DFT results

Within r2SCAN meta-GGA, the (110) surface of BaMg3 in Fm-3m (11.0 Å film) is found to have a density of states N(E) averaged over approximately EF ± 0.2 eV of 0.769 states/eV per atom.

Within r2SCAN meta-GGA, Mn substituting for Fe in FePt2Ni in P4mm (1 in 8) (remark: doubtful: the cells may differ in a second way, such as a distortion that only some of them made, so their differences needn't come from the stated change) is found to have a ΔE_sub of -0.46 eV.